Calculated properties

B4C in Cm, interstitial manganese; DFT (r2SCAN) (remark: a lower state may be missing); unpaired electrons (charge +2): 5; unpaired electrons (charge +1): 4; unpaired electrons (charge 0): 3; unpaired electrons (charge -1): 2; unpaired electrons (charge -2): 1; local moment on the Mn atom (charge +2, in its PAW sphere): 3.62 μB
ordered Hf0.5Zr0.5O2 in Cmmm, strontium substituting for zirconium; DFT (r2SCAN); unpaired electrons (charge 0): 0.0; unpaired electrons (charge -1): 1; unpaired electrons (charge -2): 0.0
luzonite Ga0.75Al0.25As, niobium substituting for gallium, atomically ordered alloy; DFT (r2SCAN) (remark: the spin is unsure); unpaired electrons (charge +2): 0.0; unpaired electrons (charge +1): 1; unpaired electrons (charge 0): 2; local moment on the Nb atom (charge +1, in its PAW sphere): 0.73 μB; local moment on the Nb atom (charge 0, in its PAW sphere): 1.35 μB
Al2SbAs in P-4m2, Si on As's site, an ordered alloy; r2SCAN+rVV10; unpaired electrons (charge 0): 1; unpaired electrons (charge -1): 0.0; local moment on the Si atom (charge 0, in its PAW sphere): 0.03 μB